Simulation summary

[HSE06] Fe substituting for Zr in free-standing monolayer 1T-ZrS₂ (remark: a hybrid suits the metal reservoir poorly; not checked against measurements): formation energy when neutral (from bcc Fe and hcp Zr) = 5.20 eV
[rev-vdW-DF2] Mo-substitutional Ag in freestanding ML 2H-MoTe₂ (remark: a lower bound, as the guest's own compounds aren't counted; not checked against measurements): formation energy when neutral (Mo-rich, with Ag from fcc Ag) = 3.79 eV, formation energy when neutral (Te-rich, with Ag from fcc Ag) = 3.26 eV
[rev-vdW-DF2] Al on Sn's site in free-standing monolayer SnO (remark: not checked against measurements): formation energy when neutral (from fcc Al and α-Sn) = -1.33 eV
[HSE06] Fe on B's site in free-standing monolayer h-BN (remark: depends on the cell's size; a hybrid suits the metal reservoir poorly; not checked against measurements): formation energy when neutral (from bcc Fe and α-B) = 5.66 eV
[r²SCAN+rVV10] single F adatom on 4% biaxially tensile-strained freestanding monolayer 2H-MoS₂ (remark: depends on the cell's size; not checked against measurements): formation energy when neutral (from F2 gas) = -0.60 eV
[HSE06] Ti on W's site in free-standing monolayer WSe2 (2H) under 2% biaxial compression (remark: a lower bound, as the guest's own compounds aren't counted; not checked against measurements): formation energy when neutral (W-rich, with Ti from hcp Ti) = -0.46 eV, formation energy when neutral (Se-rich, with Ti from hcp Ti) = -2.36 eV